* bare Re(0001), ordered monolayer of the phosphonic acid C8H19O3P (R-PO(OH)2 → RPO3H* + ½ H2, R = octyl), 4.36 molecules per nm², 2 per cell: rev-vdW-DF2 number of gauche bonds in the tails 0 per cell, mean number of bonds to the surface 3 per molecule, mean bond length from the molecule's O to the surface's Re 2.29 Å
* adsorbate-free RuAl(110), ordered monolayer of the alkyne C10H18 (R-C≡CH → RCC* + ½ H2, R = octyl), 3.99 molecules per nm², 1 per cell: rev-vdW-DF2 (remark: r2SCAN+rVV10's magnetism here may be an artefact) number of gauche bonds in the tails 0 per cell, mean number of bonds to the surface 6 per molecule, mean bond length from the molecule's C to the surface's Al 2.04 Å, mean bond length from the molecule's C to the surface's Ru 2.18 Å